PCl3 adsorbed on bare Ge(100), with buckled dimers (p(2×2)), coverage 0.78 per nm², intact
functional: r2SCAN+rVV10
remark: at best metastable, as a reacted form is lower in r2SCAN+rVV10
d_min(P_ads-Ge_surf): 2.38 Å
largest P-Cl bond length change upon adsorption: -0.032 Å